* saddle point for the gas-phase GeCl4 + CH3C(O)OH → GeCl3OC(CH3)(O) + HCl protonolysis reaction, singlet PES: ωB97X-D3(BJ) Ge-Cl distance (breaking bond) 2.70 Å, Ge-Cl Mayer bond order (breaking bond) 0.42, H-O distance (breaking bond) 1.24 Å, H-O Mayer bond order (breaking bond) 0.40, Ge-O distance (forming bond) 1.84 Å, Ge-O Mayer bond order (forming bond) 0.77
* (2×1)-reconstructed Ge(100) surface with each dimer atom capped by a single H, etch step (*Ge)2(*GeH)GeBr + HBr(g) → (*Ge)(*GeH)GeBr2 + *GeH (HBr breaking the Ge-Ge back bond), 1.28 nm² supercell: r²SCAN+rVV10 (remark: not checked against measurements) reaction energy (from the separated reactants to the product) 0.07 eV
* monoclinic HfO2 (P21/c), complex of an O self-interstitial and a Zr atom occupying a Hf lattice site, charge +1, spin 1/2, about C1 symmetry, nucleus: O with 3 Hf at 2.05 to 2.13 Å and 1 O at 2.29 Å, 2.29 Å from the atom with the most spin: r²SCAN on HSE06 geometries (remark: this charge is never the stable one) quadrupole coupling eQVzz/h of ¹⁷O 1.14 MHz, net spin on the atom (in its Voronoi cell) 0.114 electrons
* P42/nmc tetragonal Hf0.5Zr0.5O2 containing 3.12% yttrium and 3.12% phosphorus on the metal sites, σ = 0, single SQS configuration, Hf15Zr15YPO64: r²SCAN+rVV10 (remark: this method missed its lab check) energy relative to the polar Pca21 phase -25.7 meV per formula unit